First-principles data

Q: What does r2SCAN give for LaAgAu in Pmma?
A: The mean Bader basin volume (La) is 22.6 Å³, the mean Bader basin volume (Ag) is 25.1 Å³ and the mean Bader basin volume (Au) is 26.1 Å³.

Q: What does r2SCAN give for CaCo2Si2 in I4/mmm?
A: The mean Bader basin volume (Ca) is 12.3 Å³, the mean Bader basin volume (Co) is 14.4 Å³ and the mean Bader basin volume (Si) is 16.4 Å³.

Task: estimate the r2SCAN result for SrYAgS3 in Pnma.
Answer: mean Bader basin volume (Ag) 18.9 Å³, mean Bader basin volume (Sr) 19.2 Å³, mean Bader basin volume (Y) 14.5 Å³ and mean Bader basin volume (S) 28.8 Å³

Task: estimate the r2SCAN result for MgRh3Ga2 in P6/mmm.
Answer: mean Bader basin volume (Mg) 7.4 Å³, mean Bader basin volume (Rh) 21.3 Å³ and mean Bader basin volume (Ga) 13.7 Å³

Q: What does r2SCAN give for Nb4Ru5Zn in P4/mmm?
A: The mean Bader basin volume (Nb) is 12.9 Å³, the mean Bader basin volume (Ru) is 18.0 Å³ and the mean Bader basin volume (Zn) is 11.8 Å³.

Task: estimate the r2SCAN result for Sr2Zr7O16 in R-3.
Answer: mean Bader basin volume (Sr) 16.1 Å³, mean Bader basin volume (Zr) 10.1 Å³ and mean Bader basin volume (O) 13.5 Å³

Task: estimate the r²SCAN+rVV10 result for CsPuVS4 in P21/m.
Answer: mean Bader basin volume (Cs) 37.9 Å³, mean Bader basin volume (Pu) 20.3 Å³, mean Bader basin volume (V) 9.9 Å³ and mean Bader basin volume (S) 30.3 Å³

Q: What does r²SCAN+U give for Co3TiO8 in P63mc?
A: The mean Bader basin volume (Co) is 6.6 Å³, the mean Bader basin volume (Ti) is 7.0 Å³ and the mean Bader basin volume (O) is 11.5 Å³.

Q: What does r²SCAN+rVV10 give for C5H6N4 in P-1?
A: The mean Bader basin volume (C) is 8.2 Å³, the mean Bader basin volume (H) is 4.5 Å³ and the mean Bader basin volume (N) is 15.7 Å³.

Task: estimate the r²SCAN+rVV10 result for C12H10F3N3O in P-1.
Answer: mean Bader basin volume (C) 8.7 Å³, mean Bader basin volume (H) 5.9 Å³, mean Bader basin volume (O) 18.4 Å³, mean Bader basin volume (N) 14.2 Å³ and mean Bader basin volume (F) 15.1 Å³

Q: What does r2SCAN give for Sr2ZrGeS5 in Cmc21?
A: The mean Bader basin volume (Sr) is 19.2 Å³, the mean Bader basin volume (Zr) is 13.0 Å³, the mean Bader basin volume (Ge) is 18.7 Å³ and the mean Bader basin volume (S) is 30.3 Å³.

Task: estimate the r²SCAN+U result for BaNiTeO6 in P312.
Answer: mean Bader basin volume (Ba) 25.7 Å³, mean Bader basin volume (Ni) 6.8 Å³, mean Bader basin volume (Te) 8.7 Å³ and mean Bader basin volume (O) 14.6 Å³

Q: What does r2SCAN give for Sr3Ca7Ag4 in C2/m?
A: The mean Bader basin volume (Sr) is 26.2 Å³, the mean Bader basin volume (Ca) is 26.2 Å³ and the mean Bader basin volume (Ag) is 58.3 Å³.

Task: estimate the r2SCAN result for BaAg10Ga2 in Fmmm.
Answer: mean Bader basin volume (Ba) 25.2 Å³, mean Bader basin volume (Ag) 19.4 Å³ and mean Bader basin volume (Ga) 16.4 Å³

Q: What does r2SCAN give for Eu2Be2GeO7 in P-421m?
A: The mean Bader basin volume (Eu) is 14.9 Å³, the mean Bader basin volume (Be) is 1.4 Å³, the mean Bader basin volume (Ge) is 7.2 Å³ and the mean Bader basin volume (O) is 13.8 Å³.

Q: What does r²SCAN+U give for ScCrTaO6 in P42nm?
A: The mean Bader basin volume (Sc) is 8.3 Å³, the mean Bader basin volume (Cr) is 6.9 Å³, the mean Bader basin volume (Ta) is 9.0 Å³ and the mean Bader basin volume (O) is 12.5 Å³.

Task: estimate the r²SCAN+rVV10 result for Ba9Sb3N2 in P-3m1.
Answer: mean Bader basin volume (Ba) 30.6 Å³, mean Bader basin volume (Sb) 57.3 Å³ and mean Bader basin volume (N) 17.8 Å³

Task: estimate the r2SCAN result for Ti2Sb in P4/nmm.
Answer: mean Bader basin volume (Ti) 13.3 Å³ and mean Bader basin volume (Sb) 30.7 Å³

Task: estimate the r2SCAN result for TaRh in P4/mmm.
Answer: mean Bader basin volume (Ta) 13.8 Å³ and mean Bader basin volume (Rh) 17.4 Å³

Task: estimate the r2SCAN result for Mg2InTaO6 in R3.
Answer: mean Bader basin volume (Mg) 4.7 Å³, mean Bader basin volume (In) 11.7 Å³, mean Bader basin volume (Ta) 9.1 Å³ and mean Bader basin volume (O) 13.6 Å³

Task: estimate the r2SCAN result for Cu2O3 in Fdd2.
Answer: mean Bader basin volume (Cu) 8.6 Å³ and mean Bader basin volume (O) 10.6 Å³

Task: estimate the r²SCAN+U result for Rb2NiRh3F12 in R-3m.
Answer: mean Bader basin volume (Rb) 30.0 Å³, mean Bader basin volume (Ni) 8.6 Å³, mean Bader basin volume (Rh) 12.9 Å³ and mean Bader basin volume (F) 14.3 Å³

Task: estimate the r2SCAN result for Tb3Ni6Ga2 in Im-3m.
Answer: mean Bader basin volume (Tb) 18.2 Å³, mean Bader basin volume (Ni) 14.0 Å³ and mean Bader basin volume (Ga) 16.8 Å³

Q: What does r²SCAN+rVV10 give for KNa4GeAs3 in Pnma?
A: The mean Bader basin volume (K) is 23.4 Å³, the mean Bader basin volume (Na) is 10.6 Å³, the mean Bader basin volume (Ge) is 23.5 Å³ and the mean Bader basin volume (As) is 47.5 Å³.